First-principles data

1. hexagonal Be3O4Sr (No. 190): hybrid DFT (HSE06) computed band gap 5.75 eV
2. tetragonal ClGe56Sn8 (No. 111), treated as non-magnetic: DFT (r2SCAN) formation energy 0.07 eV per atom